DFT-r2SCAN gives rhombohedral ThHfCo2H6 (thorium hafnium cobalt hydride) in #166 a plasma frequency of 2.31 eV, a rms Fermi velocity of 5.36 ×10⁵ m/s, a resistivity times mean free path of 50.6 ×10⁻¹⁶ Ω m², a lowest plasma frequency of 2.09 eV, a highest plasma frequency of 2.42 eV and a resistivity times mean free path along best axis of 46.6 ×10⁻¹⁶ Ω m². DFT-r2SCAN predicts that trigonal intermetallic Zr2Pd3In in #164 has an interband ε2 (3 eV) of 11 and an interband ε2 (5 eV) of 13. r²SCAN+rVV10 gives orthorhombic intermetallic Ba2CaBi2 in #36 a nearest neighbours (Ca–Bi) of 3.11 Å and a nearest neighbours (Ba–Bi) of 3.51 Å. DFT-r2SCAN gives tetragonal intermetallic Y2PdIn in #123 a unscreened plasma energy of free electrons of 4.48 eV, a least unscreened plasma energy over polarisations of 4.05 eV, a lowest plasmon of 11.73 eV, a sunlight absorbed by an opaque piece of 45 %, a daylight through a 10 nm film of 30 % and a width of hyperbolic range of 0.00 eV. DFT-r2SCAN gives Sb3O7 in Imma an interband ε2 (3 eV) of 2.3 and an interband ε2 (5 eV) of 1.8. DFT-r2SCAN gives orthorhombic CaIr2O6 (calcium iridium oxide) in #62 a field gradient Vzz (Ca) of 0.96 ×10²¹ V/m², a field gradient's asymmetry (Ca) of 0.52, a quadrupole coupling size (Ca) of 0.949 MHz and a highest NQR line (Ca) of 0.198 MHz. DFT-r2SCAN gives rhombohedral intermetallic La2ScAl3 in #166 a permittivity at 633 nm (ε1) of -6.2 and a permittivity at 633 nm (ε2) of 22. DFT-r2SCAN gives orthorhombic RbCuAm2S4 (rubidium copper americium sulfide) in #63 a sizes of spin moments (with spin-orbit coupling, Cu) of 0.13 μB, a sizes of spin moments (with spin-orbit coupling, Am) of 5.72 μB and a net spin moment (with spin-orbit coupling) of 11.70 μB per formula unit. DFT-r2SCAN gives Ti6NiSn2 in P-62m a plasma frequency of 1.87 eV, a rms Fermi velocity of 2.09 ×10⁵ m/s, a resistivity times mean free path of 33.8 ×10⁻¹⁶ Ω m², a lowest plasma frequency of 1.04 eV, a highest plasma frequency of 2.89 eV and a resistivity times mean free path along best axis of 15.9 ×10⁻¹⁶ Ω m². r²SCAN+rVV10 predicts that Na2LiGaI4 in P2/m has a volume of 32.1 Å³/atom. r²SCAN+rVV10 gives monoclinic Tl2UPu2S6 (thallium uranium plutonium sulfide) in #12 an electrons per atom (filled shells, Tl 6s) of 1.9, a band centre from the valence band top (filled shells, Tl 6s) of -5.12 eV, an electrons per atom (filled shells, Tl 6p) of 0.8, an electrons per atom (filled shells, U 6d) of 2.3, an electrons per atom (filled shells, U 5f) of 2.8 and a band centre from the valence band top (filled shells, U 5f) of -1.25 eV. r²SCAN+U predicts that cubic NaMn7O12 has a volume of 9.8 Å³/atom.